Simulation summary

r²SCAN gives Hg4Sn2S5Te in P3m1 (P = 2 GPa) a ΔV/V0 of -2.784 %.